Calculated properties

- the reaction MoCl5* → MoCl4* + Cl* on Mo(110) precovered with 3.6 CH3 per nm², 1.12 nm² cell: r²SCAN+rVV10//rev-vdW-DF2 (remark: the same calculation in rev-vdW-DF2 missed its lab check on clean surfaces' barriers; the saddle has no imaginary mode on a rigid slab; the layer rearranges into a higher form than its reference, and a lower one may exist; the clean surface's value is doubtful) transition-state destabilisation relative to the clean surface, both energies referenced to the gas (positive = less stable) 0.33 eV
- hydroxylated m-ZrO2(-111) with 4.5 bridging OH/nm², dicarbonyl(cyclopentadienyl)(ethyl)ruthenium adsorbed, at a gas pressure of 10 Pa, in a 1.33 nm² simulation cell: transition-state theory on r²SCAN+rVV10 (remark: not checked against measurements) lg θeq for molecular adsorption at 250 °C, with no reactions considered -6.4
- amorphous Al2O3 with 7.2 OH per nm², reaction C4H12NOSi* + H2 → C4H13NOSi + H* at a full inhibitor layer of bis(dimethylamino)dimethylsilane (bound by SiMe2(NMe2)2 + H* → SiC4H12N* + C2H7N; 1.8 per nm²), 1.11 nm² cell, gas at 10 Pa: transition-state theory on HSE06-D3(BJ)//r²SCAN+rVV10 (remark: r2SCAN+rVV10 missed its lab check on layers' densities and losses; an unconfirmed saddle; one patch of a glass that a learned potential made; the slab has a lower form; with estimated vibrations) activation energy for reaction out of the adsorbed state from the Arrhenius equation at 250 °C 1.85 eV, log10[k(250 °C)/s⁻¹] for the adsorbed precursor state reacting -4.7, log10 of the reaction probability per surface collision at 250 °C -20.0
- SiO2/Si(001) system with nitrogen incorporation, Si atom (bonded to 3 O at 1.60 to 1.63 Å and 1 Se at 2.22 Å; bonded to the added Se; 2.2 Å into the amorphous SiO2 from the interface) at an N dangling bond (backed by two Si) with Se in place of the N (charge 0; 2.1 Å into the amorphous SiO2 from the interface) in a stack: PBEsol ΔSCF on HSE06 geometries (remark: atoms' shifts narrowly missed their lab check; one small model of the interface; the frozen core made Si's shifts 12% too large in test molecules; includes this model's interface dipole) ΔBE(Si 2p) vs. the interior mean of defect-free Si 3.09 eV, initial-state component of the Si 2p binding-energy shift, referenced to the average peak position inside the pristine silicon 1.51 eV, Si 2p BE shift due to core-hole screening, relative to the mean line inside the Si in the absence of the defect 1.58 eV
- amorphous InGaZnO4, O atom (bonded to 1 In and 3 Zn; 2.32 Å from the defect) at an O vacancy holding one H (charge -1; as H on metal; the missing O was bonded to 1 In and 3 Zn; nearest metals In at 1.4 Å, Zn at 2.2 Å, Zn at 2.4 Å, Zn at 3.0 Å and In at 3.2 Å): HSE06 on r²SCAN geometries (remark: such values missed their lab check; a learned potential made the glass; metals trap two of the electrons, and in HSE06 such forms are almost never as stable as charge +1; includes a lasting rearrangement of the glass) ¹⁷O quadrupole coupling constant (C_Q) -2.69 MHz
- CH3CC* on Si-terminated PtSi(011) (setting with b < a < c): RPBE//rev-vdW-DF2 (remark: the same calculation in rev-vdW-DF2 missed its lab check) ΔE_form (ref. CH4(g) and H2(g)) 4.18 eV
- anatase (TiO2), fluorine in an interstitial position (F(i)): DD-RSH-CAM (remark: a lower state may be missing; the carriers may be the host's own; a charge may not be stable; the guest may have taken a host atom's site; this method missed its lab check) ε(+2/+3) − Ev 1.24 eV, Ec − ε(+2/+3) 3.42 eV
- Y–O bond cleavage in YCl2(H2O)-OY(OH)2(H2O) (a cluster model of Y2O3) by F⁻ in aqueous solution, extra explicit waters: 3, etchant: 1 M, path: new group binds to the metal first: LC-ωPBE-D3(BJ)/SMD//B3LYP-D4 (remark: this method missed its lab check; the metal has fewer neighbors than in many solids, so may react far more easily than its film; the metal may hold too few waters; ωB97M-V's barriers on metals are below measured ones; forms with a further bridge, which can be much lower, were left out) ΔG‡ at 25 °C (maximum rise in G from the reactants or any prior minimum) 47.0 kJ/mol, log10 of the Eyring rate constant per bond (s⁻¹) at 25 °C and 1 M etchant 4.6